Simulation summary

At the PBE level, the (001) surface plane of IrCoSi2 (P2_1) (film thickness 9.3 Å) shows a work function of 4.65 eV.
According to LDA, the (110) surface plane of half-Heusler MgCuSn (film thickness 10.9 Å) has a work function of 4.44 eV.
At the r²SCAN+rVV10 level, the (010) surface plane of VCoCu (Imm2) (film thickness 10.5 Å) shows a work function of 4.60 eV.
According to PBE, the (100) surface of Si2CGe (P-4m2) (8.7 Å film) has a work function of 4.41 eV.
At the PBEsol level, the (101) surface plane of φ-AgIn2 (I4/mcm) (film thickness 6.5 Å) shows a work function of 4.12 eV.
According to LDA, the (11-20) surface plane of ZrRuN2 (R-3m) (film thickness 9.9 Å) has a work function of 4.41 eV.
At the PBEsol level, the (0001) surface plane of α-Ti (film thickness 18.6 Å) shows a work function of 3.91 eV. Experiment gives it a work function of 4.45 eV (hcp, (0001) face).
At the PBEsol level, the (100) surface plane of TiIrO4 (Cmmm) (film thickness 6.4 Å) shows a work function of 5.75 eV.
At the r²SCAN+D4 level, I substituting for Te (next to 1 Bi and 2 Sb) in a sheet of Bi2Sb2SeTe5 (20% I) (remark: doubtful) shows a work function of 4.46 eV.
At the r2SCAN level, the (110) surface plane of cubic BAs (F-43m) (film thickness 5.1 Å) shows a work function of 5.70 eV.
According to PBE, the (001) surface plane of W2MoSi6 (C222) (film thickness 6.6 Å) has a work function of 4.47 eV.
At the PBE level, the (110) surface plane of ordered Mg0.5Zn0.5Se (P4/mmm) (film thickness 8.2 Å) (remark: doubtful: the k-mesh, or the interpolation on it, may be too coarse) shows a work function of 4.98 eV.
At the PBEsol level, the (001) surface plane of CoPdSi2 (P2_1) (film thickness 4.6 Å) shows a work function of 4.79 eV.
At the PBEsol level, a film, in (111) orientation, of Ni3Fe (thickness ≈ 8 Å, Pt substituted for the outermost Ni) shows a work function of 5.48 eV.
At the r2SCAN level, the (11-20) surface plane of TaVC (P3m1) (film thickness 4.5 Å) shows a work function of 3.70 eV.
According to PBEsol, a nanosheet of C (Fmmm) (3-layer slab) (remark: doubtful) has a work function of 4.46 eV. Measurements on C (graphene) find a work function of 4.56 eV (monolayer, one layer, transferred onto Al2O3/Al foil, KPFM).
According to optB88-vdW, the (100) surface plane of HfZr2Ti3N6 (C2/m) (film thickness 9.3 Å) has a work function of 2.74 eV.
At the PBE level, the (001) surface plane of rock-salt NbC (film thickness 9.0 Å) shows a work function of 3.55 eV. In the lab, NbC (Fm-3m) shows a work function of 4.02 eV (298 K).
According to r2SCAN, a film, in (101) orientation, of Th2Ag (thickness ≈ 9 Å, Hg substituted for the outermost Ag) has a work function of 3.44 eV.
According to WC, the (110) surface plane of TiTaSi4 (C2/m) (film thickness 3.4 Å) has a work function of 3.71 eV.
According to PBEsol, the (010) surface of PtNiGeSi (P21/m) (7.0 Å film) has a work function of 4.79 eV.
According to PBE, the (100) surface plane of TiW4 (C2/m) (film thickness 6.5 Å) has a work function of 4.36 eV.
According to PBE, the (11-20) surface plane of hexagonal VB2 (film thickness 7.5 Å) has a work function of 5.19 eV. In experiments on VB2 (P6/mmm), the work function is 3.88 eV.
At the PBE+D3 level, a sheet of CuSnO2 (P4mm) (1 layer) shows a work function of 4.84 eV.